Compound & Symmetry & Case & Method & Average lateral strain [%] \\
\hline
bct silicon & #139 & +1.5% [001] uniaxial strain & DFT (r2SCAN) & -0.308 \\